Simulation summary

vacuum-separated HfO2 (100) slab containing 8 cation planes and constructed from the tetragonal structure (space group P42/nmc), each surface loses 1 O per 37 Å² cell and gains 2 F per O lost, hkl referred to a 3.6 × 3.6 × 5.2 Å cell
functional: one-shot HSE06 on r²SCAN+rVV10 orbitals and geometries
remark: not checked against measurements; it may have no barrier to the lower form; only metastable; the k-mesh can miss a band edge
ionisation energy (mean of both faces): 9.01 eV
mean of the top- and bottom-surface EAs: 2.92 eV

RhH(CO)4 adsorbed on Rh(111) with a precoverage of 6.0 NH nm⁻², 1.01 nm² surface supercell
functional: rev-vdW-DF2
remark: a bond is so stretched that an adsorbate may be little more than its pieces; the layer rearranges into a higher form than its reference, and a lower one may exist; an adsorbed state may be short-lived; it may split as it lands
d_min(Rh_ads-Rh_surf): 2.71 Å
smallest bond length between C of the adsorbate and Rh of the surface: 1.99 Å
smallest bond length between H of the adsorbate and Rh of the surface: 1.78 Å
longest intra-adsorbate Rh-C bond length: 2.08 Å
longest intra-adsorbate C-O bond length: 1.19 Å

platinum (Pt) (Fm-3m, #225), unsupported 0.68-nm-thick nanosheet with (111) faces, made, slab of 3 atomic layers, ordered F adlayer (7.5 atoms/nm²) on the top surface, 300 K, transport along [1-21]
functional: RPBE on rescaled PBEsol geometries
remark: not checked against measurements
conductance per unit width in the ballistic limit: 14.0 G₀/nm
specific ballistic conductance G_b/A: 1.57 ×10¹⁵ S/m²
specific ballistic conductance (G/A) divided by its bulk value: 0.769
relative conductivity σ/σ_bulk (constant-τ approximation, same τ for both): 0.631
ballistic conductance normalized to the clean-film value in the same crystallographic direction: 0.915

CuAl2 (I4/mcm), Mn-F pair (Mn on Cu's site and interstitial F), θ phase structure, 96-site supercell, 4.24 Å apart, sharing no host neighbours, F beside 2 Al
functional: RPBE on rescaled r²SCAN geometries
remark: not checked against measurements; the functionals find different magnetic states
binding energy of the complex (positive if association is favoured): -0.053 eV

an adatom of In on free-standing monolayer GaS
functional: rev-vdW-DF2
thermodynamically stable charge state with the Fermi level at mid-gap: 1 e

interstitial H near the interface of amorphous ZrO2 on amorphous Al2O3, 4.2 Å into the amorphous ZrO2 from interface 2, bonded to 1 O at charge +1, bonded to 2 Zr at charge -2
functional: r²SCAN
remark: one site in one model; a metastable level in HSE06; the H stays a proton, with its electrons on the stack's own atoms; the same calculation in HSE06 missed its lab check
thermodynamic transition level ε(0/-1) relative to the valence band maximum of amorphous ZrO2: 1.82 eV

beta-trisilicon tetranitride (P6_3/m, #176), hafnium incorporated on the silicon sublattice neighboring oxygen incorporated on the nitrogen sublattice, charge 0, spin 1/2, on the N site with 3 Si at a mean 1.73 Å, about Cs symmetry, nucleus: N with 3 Si at 1.73 to 1.75 Å, 3.21 Å from the atom with the most spin
functional: HSE06
remark: this charge is never the stable one
PAW-sphere p spin population of the atom: 0.012 electrons

Al(N(CH3)2)3Cl adsorbed on Al/Cu-terminated η2-CuAl(001) (axes b < c < a)
functional: optB88-vdW//rev-vdW-DF2
remark: the same calculation in rev-vdW-DF2 missed its lab check
ΔE_form, energy zero set by solid Al and CH4, NH3, HCl and H2 gases: -0.66 eV

buckled-dimer Si0.5Ge0.5(100)p(2×2) surface without adsorbates, Si atom (bonded to H and 3 C) of intact adsorbed SiHMe3, areal coverage of 0.82 per square nanometer
functional: r²SCAN ΔSCF on r²SCAN+rVV10 geometries
remark: not checked against measurements; one random arrangement of the alloy; less sure, as electrons probably drifted into a level that the hole pulls down
core-level Si 2p3/2 binding-energy shift (relative to Si bonded to H and 3 C in gaseous SiHMe3): -0.14 eV
final-state (screening) part of the Si 2p3/2 shift (relative to Si bonded to H and 3 C in gaseous SiHMe3): -2.18 eV

In-Ga-Zn oxide (amorphous, 2:3:1 metal atomic ratio), O atom (neighbours Zn at 1.89 Å (which has 4 O), In at 2.04 Å (4 O), In at 2.20 Å (6 O)), quenched sample no. 3, free of defects, convolved with a 1 eV broadening function, energies calibrated on the observed peak of ZnO
functional: r²SCAN with half a core hole
remark: not checked against measurements; a learned potential made the glass
O K-edge absorption cross section at the 1st of 3 peaks: 0.91 Mb
O K-edge XAS intensity at the top of peak 2 of 3 (as a cross section): 0.69 Mb
O K-edge XANES intensity at the top of peak 3 of 3 (as a cross section): 0.76 Mb

amorphous SiO2 sandwiched between TiN(001) electrodes with 1.7 additional O atoms/nm², O atom (bonded to 1 Si at 1.62 Å and 1 La at 2.20 Å with an angle of 149°; bonded to the added La; 3.7 Å into the amorphous SiO2 from the electrode's outer plane) at La on Si's site (2.9 Å into the amorphous SiO2 from the electrode's outer plane) in a stack
functional: LAK ΔSCF on r²SCAN geometries
remark: atoms' shifts narrowly missed their lab check; one small model of the interface; atoms move off their sites
O 1s binding energy shift with respect to the same atom without the defect: -2.13 eV

bare monoclinic-phase ZrO2 (-111) substrate, F atom (in F3S; bonded to S, and to Zr of the surface; F-S 1.86 Å, F-surface Zr 2.29 Å) of reacted SF4 (split into F3S (on O and Zr) and F (on Zr)), areal coverage of 0.75 per square nanometer
functional: PBEsol ΔSCF on r²SCAN+rVV10 geometries
remark: not checked against measurements; other products may be lower
E_B(F 1s) minus mean E_B of the 4 F bonded to S in gaseous SF4: -3.41 eV

cleavage of the Ge–O bond by H2O2 (O–O bond retained) in water for the GeH(SiH3)2-OH cluster model of SiGe, plus 3 explicit H2O, etchant conc. 1 M, proceeding associatively on a path other than the lowest found
functional: ωB97M-V/C-PCM//B3LYP-D4
remark: this method missed its lab check
Gibbs free energy barrier at 25 °C (largest rise from the reactants or any preceding minimum): 99.5 kJ mol⁻¹

amorphous In-Ga-Zn oxide (In:Ga:Zn = 3:2:1), O atom (bonded to 2 In and 2 Ga at 1.94 to 2.29 Å), defect-free, quenched sample 7
functional: r²SCAN with semicore states
remark: such values missed their lab check; a learned potential made the glass
C_Q(¹⁷O): -2.89 MHz

Cl interstitial near the amorphous Al2O3/amorphous InGa3Zn2O8 interface, 1.3 Å into amorphous InGa3Zn2O8 from interface 2, bonded to 1 Ga + 1 In + 1 Zn at charge +1 and to 1 Ga + 1 Zn at charge -1
functional: r²SCAN
remark: one site in one model; a metastable level in HSE06; the glass itself may hold the carrier; includes a wider rearrangement of the stack; the defect moves or rebonds away from this site; the same calculation in HSE06 missed its lab check
thermodynamic transition level ε(0/-1) relative to the valence band maximum of amorphous InGa3Zn2O8: 0.34 eV

amorphous indium zinc oxide with an atomic In:Zn ratio of 5:1, O atom (bonded to 3 In; 2.17 Å from the defect) at interstitial H (charge +1; as a hydroxyl; nearest metals Zn at 2.4 Å, In at 2.7 Å, In at 2.8 Å, In at 3.0 Å and In at 3.5 Å)
functional: r²SCAN
remark: not checked against measurements; a learned potential made the glass; without the cell's charged background, about 0.2 eV higher per unit of positive charge; with the core hole its sign may differ
initial-state O 1s core-level binding energy shift relative to the O average in the defect-free film: 0.06 eV
ΔE_B(O 1s, initial state) with respect to the same site in the defect-free cell: 0.52 eV

otherwise H-covered 4H-SiC(0001), reaction PH3(g) → PH2* + H* (dissociative adsorption) at two neighbouring top atoms (bare Si and bare Si), 0.98 nm² cell
functional: r²SCAN+rVV10
remark: its electronic state is in doubt
zero-point vibrational energy (ZPVE) correction to the TS energy, relative to the separated reactants: 0.06 eV
zero-point energy correction to the adsorption energy before reaction: 0.10 eV
ZPE correction to the reaction energy, separated reactants → product: 0.09 eV

gas-phase formation of InH(CH3)2 and GeH3CH3 from In(CH3)3 and GeH4 via ligand exchange
functional: ωB97X-D3(BJ)
entropy change from separated reactants to the transition state on the singlet potential energy surface at 298 K and 1 bar: -158.3 J/(mol K)
ZPVE term in the enthalpy barrier for the singlet channel with respect to infinitely separated reactants: 8.2 kJ mol⁻¹

amorphous indium zinc oxide with an atomic In:Zn ratio of 1:1, In atom (neighbours O at 2.13, 2.15, 2.21, 2.22 and 2.28 Å; H at 1.93 Å; nearest metal Zn at 3.13 Å; 1.92 Å from the defect) at an O vacancy holding one H (charge +1; as H on metal; the missing O was bonded to 3 In; nearest metals In at 1.9 Å, In at 2.3 Å, In at 2.6 Å, Zn at 3.3 Å and Zn at 3.3 Å)
functional: LAK ΔSCF on r²SCAN geometries
remark: not checked against measurements; a learned potential made the glass; includes a lasting rearrangement of the glass; without the cell's charged background, about 0.2 eV higher per unit of positive charge
In 3d chemical shift in binding energy, referenced to the average of all In sites in the defect-free film: -0.12 eV

bare (0001)-oriented slab of hexagonal La2O3, surface O atom (bonded to 3 La, and to Si of the adsorbate; 0.4 Å above the adsorbate-free surface's top heavy atom) beside reacted SiMe3Cl (split into C3H9Si (on O) and Cl (on La)), areal coverage of 0.83 per square nanometer
functional: PBEsol ΔSCF on r²SCAN+rVV10 geometries
remark: its lab check passed, but had no case like this; other products may be lower; a little less sure, as it converged slowly
binding energy E_b of the oxygen 1s level with respect to the vacuum level of the surface without adsorbates (calibrated to one measured line): 535.31 eV

C5H5N on a pristine GaP(110) surface, undissociated, 0.80 molecules/nm²
functional: ωB97M-V//r²SCAN+rVV10
remark: the same calculation in r2SCAN+rVV10 missed its lab check
E_ads (negative for stable adsorption): -1.46 eV

Si-N cleavage reaction in the SiN_x wet etch by aqueous HF (model cluster Si(NH2)2(OH)-NHSiH3), 6 extra explicit H2O, [etchant] = 1 M, associative pathway
functional: LC-ωPBE-D3(BJ)/SMD//B3LYP-D4
remark: this method missed its lab check; probably overstates the barrier, as another protonated group would leave first; ωB97M-V's Si-N barriers are far below those from measured etch rates
Gibbs free energy barrier at 25 °C (largest rise from the reactants or any preceding minimum): 40.3 kJ mol⁻¹
common logarithm of the transition-state theory (TST) rate per bond per second in 1 molar etchant at 25 °C: 5.7

bare Co(0001), C atom (bonded to 3 H and Pt; one of 3 alike) of intact adsorbed Pt(MeCp)Me3, coverage 1.19 per nm²
functional: PBEsol ΔSCF on r²SCAN+rVV10 geometries
remark: its lab check passed, but had no case like this; at best metastable, as a reacted form is lower; the hole is probably overscreened in this small cell; a charge-transfer final state, so the main line may lie higher
C 1s BE (vs. E_F, one-point calibration to experiment): 284.27 eV

vacant O site in amorphous In–Ga oxide (In:Ga = 2:1), 180-atom model no. 4
functional: HSE06 (relaxed in HSE06) + transition-state theory with r²SCAN prefactors
remark: a learned potential made the glass; not checked against measurements
common logarithm of the pre-exponential diffusion constant D₀ in cm² s⁻¹, charge state +2, 100 to 400 °C: -1.1

clean AlN(10-10) slab, C atom (bonded to 3 H and C; C-C 1.53 Å; one of 3 alike) of intact adsorbed SiH3(NiPr2), areal coverage of 1.08 per square nanometer
functional: PBEsol ΔSCF on r²SCAN+rVV10 geometries
remark: its lab check passed, but had no case like this; at best metastable, as a reacted form is lower
binding energy E_b of the carbon 1s level with respect to the vacuum level of the surface without adsorbates (calibrated to one measured line): 290.61 eV

anatase TiO2 supercell of 16 formula units with 1 Ti replaced by Er and 1 H added interstitially, lowest-energy arrangement found, σ = 0, space group Pm, anatase reference axes with a ≤ b, monodomain at 0 K, constant strain
functional: LDA
remark: the same calculation in r2SCAN+rVV10 missed its lab check; a very soft mode makes the permittivity uncertain along one axis
directionally averaged static relative permittivity ε_r: 46.5
static ε_r (E ∥ a): 54.5
static permittivity in the b direction: 59.2
static dielectric constant along c: 25.7

amorphous indium gallium oxide with an atomic In:Ga ratio of 3:1, O atom (bonded to 2 In and 1 Ga; to 3 In and 1 Ga without the defect; 3.08 Å from the defect) at an O vacancy with one H 2.3 Å away (charge -1; as H on metal; the missing O was bonded to 4 In; the metals nearest to the vacant site are Ga at 1.6 Å, In at 2.2 Å, In at 2.3 Å, In at 2.6 Å and In at 3.7 Å)
functional: r²SCAN
remark: such values missed their lab check; a learned potential made the glass; it may ionize in a larger cell; metals trap two of the electrons, and in HSE06 such forms are almost never as stable as charge +1
C_Q(¹⁷O): 3.54 MHz
electric-field-gradient (EFG) asymmetry η: 0.47

gas-phase reaction Ti(NH2)2Br2 + NH3 → Ti(NH2)3Br + HBr
functional: transition-state theory with Eckart tunneling on PW6B95-D3(BJ)//ωB97X-D3(BJ)
remark: the same calculation in ωB97M-V missed its lab check on rates
log₁₀[k_∞(100 °C)/(cm³ molec⁻¹ s⁻¹)]: -22.2
log₁₀[k_∞(200 °C)/(cm³ molec⁻¹ s⁻¹)]: -20.3
log₁₀[k_∞(300 °C)/(cm³ molec⁻¹ s⁻¹)]: -19.1
log₁₀[k_∞(400 °C)/(cm³ molec⁻¹ s⁻¹)]: -18.2

amorphous La2Si2O7, one Ar atom, at one cell's bottleneck, centred 1.72 Å from the nearest atom of the undisturbed glass, closest contact Ar to O 2.69 Å, at the transition state
functional: r²SCAN+rVV10
remark: a learned potential made the glass; bonds of the glass change; what the saddle joins is unconfirmed; the top is approximate, as no saddle converged
Bader charge on Ar: -0.02 e
max. atomic displ. (host atoms): 1.48 Å
strain energy of the glass network: 2.02 eV

gas-phase reaction SiF3NH2 + NH3 → SiF2(NH2)2 + HF
functional: PW6B95-D3(BJ)//ωB97X-D3(BJ)
remark: the same calculation in ωB97M-V missed its lab check on activation energies
enthalpy barrier at 298 K with respect to the free reactants on the singlet potential energy surface: 84.2 kJ mol⁻¹

amorphous indium zinc oxide with an atomic In:Zn ratio of 2:1, In atom (bonded to 6 O; 3.95 Å from the defect) at an O vacancy holding one H (charge +1; as H on metal; the missing O was bonded to 3 In and 1 Zn; nearest metals Zn at 2.0 Å, In at 2.1 Å, In at 2.2 Å, In at 2.8 Å and In at 3.5 Å)
functional: r²SCAN
remark: such values missed their lab check, which had only other elements; a learned potential made the glass
nuclear quadrupole interaction constant C_Q(¹¹⁵In): 185 MHz
electric-field-gradient (EFG) asymmetry η: 0.63

alpha-quartz SiO2 (P3221), C on Si's site next to interstitial K, in its lowest form at each charge
functional: DD-r²SCAN
remark: depends on the cell's size; not checked against measurements
ΔV_rel (q = +1, E_F = E_V): -7.3 Å^3
V_rel (q = +1, E_F = CBM): 13.4 Å^3
dΔE_f/dε for (001) in-plane biaxial strain (positive in tension), q = +1, ε_F = 0 at the VBM: -10 meV/%
dE_f/dε for uniaxial stress ∥ [100] (ε > 0 in tension, q = +1, E_F = E_VBM, min. over orientations): -55 meV/%
max. dE_f/dε over orientations (uniaxial stress ∥ [100], tensile ε > 0, q = +1, E_F = E_VBM): 35 meV/%